amorphous SiO2 with a surface OH density of 4.1 nm⁻², etch step (*O)2SiF2 + H(g) → (*O)SiF2• + *OH (H• breaking the Si-O back bond, from the O side; once the site has reacted with 1 HF), site starting with two Si–F bonds (1.57, 1.58 Å) and two Si–O bonds (1.60, 1.61 Å) on one Si, rupture of the 1.61 Å bond, 1.45 nm² per cell / HSE06-D3(BJ)//r2SCAN+rVV10 (remark: not checked against measurements; one patch of a glass that a learned potential made; one site of one small amorphous model; the surface is metastable, as it has a lower form) / reactant adsorption energy (negative if bound) -0.02 eV / product energy minus the sum of the isolated reactant energies 0.40 eV
single Ru adatom on the W(110) surface alloy with 25 at.% Cr in the outermost layer / transition-state theory on RPBE with PBEsol's prefactor (remark: not checked against measurements; the slab's magnetism may be an artefact; the added element's arrangement is assumed) / k_hop per path along the easiest direction (T = 25 °C) 0.00039 s⁻¹ / k_hop per path along the easiest direction (T = 100 °C) 0.55 s⁻¹ / k_hop per path along the easiest direction (T = 250 °C) 2100 s⁻¹ / k_hop per path along the easiest direction (T = 400 °C) 210000 s⁻¹